{"compound": "ordered Cd0.25Hg0.75S", "space_group": "Pc", "method": "PBEsol", "energy relative to the I-42m ordering [meV atom⁻¹]": -0.411}
{"compound": "ZnIn2SnSb4", "space_group": "Pmm2", "method": "HSEsol", "remark": "doubtful: it includes the strain energy of another functional's geometry", "energy relative to the I-42m ordering [meV atom⁻¹]": 21.30}
{"compound": "Cu2HgSnTe4", "space_group": "Aem2", "method": "r2SCAN", "energy relative to the I-42m ordering [meV atom⁻¹]": 8.893}
{"compound": "AuCu2GeTe4", "space_group": "Aem2", "method": "HSE06", "remark": "doubtful: it includes the strain energy of another functional's geometry", "energy relative to the I-42m ordering [meV atom⁻¹]": 2.718}